DFT results

Crystal; System; Functional; Remark; Result
•Si≡O_3 centre near the polar-face 4H-SiC/SiO2 interface; 4.6 Å into the amorphous SiO2 from interface 1, the Si face, (0001), of 4H-SiC against SiO2, total charge 0, reaction: Si-H + H′2 → Si-H′ + HH′; HSE06; "one path at one site in one model; this method missed its lab check"; "E_TS − E_IS 2.85 eV; backward barrier 2.83 eV; ΔE = E_final − E_initial 0.02 eV"
a Si dangling bond (backed by three O) near the interface of nitrided SiO2 on Si0.75Ge0.25(110) strained to Si; 6.1 Å into the amorphous SiO2 from interface 1, total charge 0, reaction: Si• + H2 → Si-H + H; LC-ωPBE; "one path at one site in one model; the same calculation in HSE06 missed its lab check"; "E_TS − E_IS 0.52 eV; backward barrier 0.24 eV; ΔE = E_final − E_initial 0.28 eV"
a Si dangling bond (backed by two Si and one O) near the interface of SiO2 on Si(001); 1.2 Å into the Si from interface 1, total charge 0, reaction: Si-H + H′2 → Si-H′ + HH′; RPBE; "one path at one site in one model; the same calculation in HSE06 missed its lab check"; "E_TS − E_IS 2.15 eV; backward barrier 1.34 eV; ΔE = E_final − E_initial 0.81 eV"
an O vacancy near the interface of amorphous HfO2 on amorphous InGaZn4O7; 0.6 Å into the amorphous InGaZn4O7 from interface 1, total charge 0, reaction: the O vacancy + H2 → 2 H on its cations; HSE06; "one path at one site in one model; the H2 is bound to the site; the reactants have a lower arrangement; not checked against measurements"; E_TS − E_IS 0.07 eV
Ga dangling bond with two As and one O back-bond near the Al2O3/cation-terminated In0.5Ga0.5As(001) interface; 0.5 Å into the In0.5Ga0.5As from interface 2, the lower cation-terminated (001) face of In0.5Ga0.5As against Al2O3, total charge 0, reaction: Ga-H + HF → Ga-F + H2; r²SCAN+rVV10; "one path at one site in one model; not checked against measurements"; "E_TS − E_IS 0.13 eV; backward barrier 0.81 eV; ΔE = E_final − E_initial -0.68 eV"
Si(001)/Si4O5N2 interface; Si dangling bond (backed by three Si, a model of the Pb1 centre) near the interface, 1.0 Å into the Si from interface 2, total charge -1, reaction: Si-H → bare Si + H in a nearby bond; r2SCAN; "one path at one site in one model; a carrier stays in the bands, so the reacting atoms have another charge; the same calculation in HSE06 missed its lab check"; E_TS − E_IS 2.41 eV
regular Ga–O bond near the interface between amorphous InGa3Zn2O8 and amorphous HfO2 on top of it; 2.2 Å into the amorphous InGa3Zn2O8 from interface 1, total charge 0, reaction: Ga-O + H2 → Ga-H + H-O; r²SCAN+rVV10; "one path at one site in one model; the bonds that change differ from those named; not checked against measurements"; "E_TS − E_IS 1.38 eV; backward barrier 1.39 eV; ΔE = E_final − E_initial -0.01 eV"
N dangling bond bonded to two Si and one Ga, close to the interface of Si3N4 on polar GaN faces; 1.3 Å into the amorphous Si3N4 from interface 1, the Ga face, (0001), of GaN against Si3N4, total charge 0, reaction: N• + H2 → N-H + H; r2SCAN; "one path at one site in one model; the start was held apart, and is no minimum; the H2 is bound to the site; the released atom ends up bonded, not free; a doubtful saddle; no saddle lies above both ends; not checked against measurements"; E_TS − E_IS 0.00 eV
vacant O site near the boundary between non-crystalline HfO2 and non-crystalline In3GaZn2O8; 0.0 Å into the amorphous HfO2 from interface 2, total charge +2, reaction: H in the O vacancy + H on a nearby anion → the vacancy + H2; HISS; "one path at one site in one model; the reactants have a lower arrangement; not checked against measurements"; "E_TS − E_IS 0.40 eV; ΔE = E_final − E_initial 0.24 eV"
vacant O site near the boundary between non-crystalline SiO2 and non-crystalline InGaZnO4; 2.2 Å into the amorphous InGaZnO4 from interface 2, total charge +2, reaction: H in the O vacancy + H on a nearby anion → the vacancy + H2; r2SCAN; "one path at one site in one model; the reactants have a lower arrangement; not checked against measurements"; "E_TS − E_IS 1.11 eV; ΔE = E_final − E_initial 1.02 eV"
Ge•(O₂Ge) dangling bond near the Ge(001)/GeO2 boundary in interface model 2; 1.1 Å into the amorphous GeO2 from interface 1, total charge 0, reaction: Ge• + H2O → Ge-OH + H; RPBE; "one path at one site in one model; the released atom ends up bonded, not free; an end point may not be fully relaxed; more than one step, with one saddle converged; the path dips below its start; not checked against measurements"; E_TS − E_IS 1.65 eV
vacant O site near the boundary between non-crystalline Al2O3 and non-crystalline In3GaZn2O8; 2.1 Å into the amorphous Al2O3 from interface 2, total charge +2, reaction: H in the O vacancy + H on a nearby anion → the vacancy + H2; HSE06; "one path at one site in one model; the reactants have a lower arrangement; not checked against measurements"; "E_TS − E_IS 0.81 eV; ΔE = E_final − E_initial 0.09 eV"